First-principles data

According to r²SCAN+rVV10, Ge₃Re₄Se₆ (Imm2) has a density of 9.40 g/cm³ and a cohesive energy of 4.84 eV/atom.
At the DFT-r2SCAN level, CdB₂O₄ (cadmium metaborate) (P6₃) shows a density of 5.38 g/cm³, an energy above competing phases of 6 meV/atom and a cohesive energy of 5.80 eV/atom.
According to DFT-PBE, Pt₂AuCd (R3̄m) has a density of 17.03 g/cm³, an energy above competing phases of 89 meV/atom, a cohesive energy of 3.80 eV/atom and a states at Fermi level of 0.54 per eV per atom.
At the DFT-r2SCAN level, ThCu₂GeSi (I4mm) shows a density of 8.97 g/cm³, an energy above competing phases of 0 meV/atom, a cohesive energy of 5.01 eV/atom and a states at Fermi level of 0.28 per eV per atom.
According to DFT-r2SCAN, LiSiON (P4₂/m) has a density of 2.65 g/cm³ and a cohesive energy of 5.48 eV/atom.
At the DFT-r2SCAN level, PbAl₂O₄ (lead aluminate) (Ama2) shows a density of 5.47 g/cm³, an energy above competing phases of 17 meV/atom and a cohesive energy of 5.75 eV/atom. Experimentally, PbAl2O4 (P21) has a density of 5640 kg/m³.
According to DFT-r2SCAN, CsLiLu₂O₄ (P6₃mc) has a density of 7.62 g/cm³, an energy above competing phases of 53 meV/atom and a cohesive energy of 5.76 eV/atom.
According to DFT-r2SCAN, Rb₅GdO₄ (I4̄m2) has a density of 3.92 g/cm³, an energy above competing phases of 45 meV/atom and a cohesive energy of 3.65 eV/atom.
According to vdW-DF-cx, Cd₃O(OH)₄ (R3̄m) has a density of 5.68 g/cm³ and an energy above competing phases of 20 meV/atom.
At the DFT-r2SCAN level, Dy₂Ir₃Ge₅ (Ibam) shows a density of 11.76 g/cm³, an energy above competing phases of 4 meV/atom and a states at Fermi level of 0.34 per eV per atom.
According to r²SCAN+rVV10, Be₃ZnPo₂Te₂ (Pm) has a density of 6.34 g/cm³, an energy above competing phases of 32 meV/atom and a cohesive energy of 3.20 eV/atom.
According to DFT-r2SCAN, Cu7Sn2S8 (F-43m) has a density of 4.86 g/cm³, an energy above competing phases of 56 meV/atom, a cohesive energy of 3.73 eV/atom and a states at Fermi level of 0.34 per eV per atom.
According to r²SCAN+rVV10, BaIrAl (P4/nmm) has a density of 7.95 g/cm³, an energy above competing phases of 105 meV/atom, a cohesive energy of 5.10 eV/atom and a states at Fermi level of 0.44 per eV per atom.
At the DFT-r2SCAN level, LaYAl₂O₆ (Imm2) shows a density of 5.94 g/cm³ and a cohesive energy of 6.83 eV/atom.
At the optB86b-vdW level, AuPS₄ (I4̄) shows a density of 4.59 g/cm³ and an energy above competing phases of 99 meV/atom.
At the DFT-r2SCAN level, LiLu₂Pt (Fm3̄m) shows a density of 11.43 g/cm³, a cohesive energy of 4.74 eV/atom and a states at Fermi level of 0.823 per eV per atom.
According to DFT-r2SCAN, Pt₂I₃Cl (P2₁) has a density of 6.75 g/cm³, an energy above competing phases of 17 meV/atom and a cohesive energy of 3.02 eV/atom.
According to r²SCAN+rVV10, LiYTiO4 (P-421m) has a density of 4.36 g/cm³, an energy above competing phases of 28 meV/atom and a cohesive energy of 6.57 eV/atom.
According to r²SCAN+rVV10, TlCl₃ (thallium(III) chloride) (R3̄c) has a density of 5.02 g/cm³, an energy above competing phases of 42 meV/atom and a cohesive energy of 2.47 eV/atom. Experiment gives TlCl3 (C2/m) a cohesive energy of 2.23 eV per atom (heats of formation). Experiment gives TlCl3 (monoclinic, C2/m) a density of 4.7 g/cm³.
According to vdW-DF3-opt2, Ba₂RhI₂ (R3̄m) has a density of 5.36 g/cm³, an energy above competing phases of 442 meV/atom and a states at Fermi level of 0.39 per eV per atom.
According to DFT-r2SCAN, YCu₂P₂ (P3̄m1) has a density of 5.49 g/cm³, an energy above competing phases of -7 meV/atom, a cohesive energy of 4.58 eV/atom and a states at Fermi level of 0.47 per eV per atom.
According to r²SCAN+rVV10, KZrTe₂ (R3̄m) has a density of 5.16 g/cm³, an energy above competing phases of 5 meV/atom, a cohesive energy of 4.14 eV/atom and a states at Fermi level of 0.55 per eV per atom.
At the r²SCAN+rVV10 level, AgCuI₂ (P4̄m2) shows a density of 5.81 g/cm³, an energy above competing phases of 32 meV/atom and a cohesive energy of 2.75 eV/atom.
According to DFT-r2SCAN, LaNiH₄ (Cmcm) has a density of 5.87 g/cm³, a cohesive energy of 3.54 eV/atom and a states at Fermi level of 0.17 per eV per atom.
According to DFT-r2SCAN, YNi₄Cu (P6/mmm) has a density of 7.97 g/cm³, an energy above competing phases of 1 meV/atom, a cohesive energy of 4.71 eV/atom and a states at Fermi level of 0.66 per eV per atom.
According to r²SCAN+rVV10, ZrGeTe (I4/mmm) has a density of 7.45 g/cm³, an energy above competing phases of 34 meV/atom, a cohesive energy of 5.07 eV/atom and a states at Fermi level of 0.25 per eV per atom. Measurements on ZrGeTe (tetragonal, P4/nmm) find a density of 7.51 g/cm³ (directly measured, not X-ray).
At the DFT-r2SCAN level, TmRhSi₃ (I4mm) shows a density of 7.16 g/cm³, an energy above competing phases of 35 meV/atom and a states at Fermi level of 0.27 per eV per atom.
At the DFT-r2SCAN level, CsGaF4 (Pmmn) shows a density of 4.84 g/cm³, an energy above competing phases of -13 meV/atom and a cohesive energy of 4.20 eV/atom.
According to DFT-r2SCAN, Cd₃(PO₄)₂ (cadmium phosphate) (R3̄m) has a density of 6.07 g/cm³ and a cohesive energy of 4.48 eV/atom. In experiments on Cd3(PO4)2 (P21/c), the density is 5.17 g/cm³.
According to DFT-r2SCAN, B20 FeGe (P213) has a density of 8.10 g/cm³, an energy above competing phases of 164 meV/atom, a cohesive energy of 4.16 eV/atom and a states at Fermi level of 0.30 per eV per atom.
According to DFT-PBE, ThZrCu4Sn2 (P-6m2) has a density of 9.02 g/cm³, an energy above competing phases of 11 meV/atom, a cohesive energy of 4.44 eV/atom and a states at Fermi level of 0.15 per eV per atom.
According to DFT-r2SCAN, LiSr₂IO₆ (C2/m) has a density of 5.44 g/cm³, an energy above competing phases of -43 meV/atom and a cohesive energy of 4.38 eV/atom.